DFT results

According to DFT-r2SCAN, BaMg$_{5}$Ga$_{3}$ [Cmcm] has a density ρ of 3.54 g/cm3, a formation energy with respect to competing phases of 24 meV/atom, an energy of cohesion of 2.38 eV/atom and a N(E$_{F}$) of 0.39 per eV per atom. According to DFT-r2SCAN, the (11$\bar{2}$2) surface of Hf$_{3}$V$_{2}$Ge$_{3}$ [P6$_{3}$/mcm] has a surface energy γ of 2.03 J m⁻².